Task: estimate the RPBE result for V_Re–C_i in orthorhombic ReAl6 (Cmcm) (remark: not checked against measurements; a host atom left its site as it relaxed; may depend on the cell's size).
Answer: formation energy above that of the most favorable C site, at the Al-rich extreme where the formation energy of a native defect falls to zero 0.00 eV, formation energy above that of the most favorable C site, at the Re-rich extreme where the formation energy of a native defect falls to zero 1.61 eV and formation energy above that of the most favorable C site, for chemical potentials at the middle of their allowed range 0.34 eV